InGa₇P₂As₆ [P1], neutral Ga-site vacancy (V_Ga) (site 5 of 7), relative to the pure elements, supercell of 32 atoms by DFT-r2SCAN (remark: doubtful) -> E_f 4.08 eV
InB4P5 [Cm], neutral P vacancy (next to 3 B), 30-atom cell, from the pure elements by DFT-HSE06 (remark: doubtful: it includes the strain energy of another functional's geometry) -> E_f 2.08 eV
ordered PbSe₀.₂₅Te₀.₇₅ [Pm], neutral Se-on-Te antisite (Se_Te) (site 1 of 3), relative to the pure elements, supercell of 32 atoms by TM (remark: doubtful: it includes the strain energy of another functional's geometry) -> E_f -0.13 eV
GeSi₁₃ [P1], neutral Ge-on-Si antisite (Ge_Si) (site 4 of 7), 42-atom supercell, Ge-rich conditions by r2SCAN+SOC -> E_f 0.04 eV
La9Co2Sn3 [P-3m1], neutral La vacancy (13-fold site), 28-atom cell, from the pure elements by DFT-PBEsol -> E_f 1.57 eV
V₂Mo [Fd3̄m], neutral Mo-site vacancy (v_Mo), 24-atom supercell, Mo-rich conditions by MACE-MPA-0 (machine-learned potential) -> E_f 4.23 eV
Fe8Pt [I4/mmm], neutral Pt-on-Fe antisite (next to 12 Fe and 2 Pt), 27-atom cell, Fe-rich by PET-OMat-S (machine-learned potential) -> E_f 0.30 eV
Cu3Si [C2/m], neutral C interstitial, 32-atom cell, Cu-rich by DFT-HSE06 (remark: doubtful: it includes the strain energy of another functional's geometry) -> E_f 2.98 eV
Ti2ZnSn [P4/mmm], neutral Sn vacancy, 32-atom cell, from the pure elements by DFT-r2SCAN -> E_f 3.17 eV
Co₂PtNi₃ [C2/m], neutral Pt-on-Co antisite (Pt_Co) (next to 6 Co and 6 Ni), relative to the pure elements, supercell of 36 atoms by optPBE-vdW (remark: doubtful: it includes the strain energy of another functional's geometry) -> E_f 0.03 eV
Y₂AgSn [P4/mmm], neutral Y-site vacancy (V_Y), relative to the pure elements, supercell of 32 atoms by DFT-r2SCAN -> E_f 1.55 eV
Sr2CaI6, neutral I vacancy (next to 3 Sr) in a sheet, 45-atom cell, from the pure elements by DFT-r2SCAN -> E_f 3.87 eV
Ag₅Al₃ [Cm], neutral Ag-site vacancy (V_Ag) (site 1 of 4), 32-atom supercell, Ag-rich conditions by PET-OMAD-S (machine-learned potential) -> E_f 0.73 eV
ordered In₀.₇₅Ga₀.₂₅P [P4̄m2], neutral P-site vacancy (V_P) (next to 2 Ga and 2 In), relative to the pure elements, supercell of 32 atoms by DFT-PBEsol -> E_f 2.74 eV
ordered Ta₀.₆Nb₀.₄ [I4/mmm], neutral Nb-site vacancy (V_Nb), 25-atom supercell, Nb-rich conditions by SevenNet-l3i5 (machine-learned potential) -> E_f 2.67 eV
Zn₂HfO₄ [Imma], neutral Hf-site vacancy (V_Hf), relative to the pure elements, supercell of 28 atoms by DFT-HSE06 (remark: doubtful: it includes the strain energy of another functional's geometry) -> E_f 16.65 eV